CH$_{3}$CHCH adsorbate on Ir(100)
functional: rev-vdW-DF2
remark: some starts fell apart, so it may be short-lived
nearest surface Ir distance from adsorbate C: 2.03 Å
nearest surface Ir distance from adsorbate H: 1.92 Å
largest C-H bond length inside the adsorbate: 1.18 Å
longest intra-adsorbate C-C bond length: 1.51 Å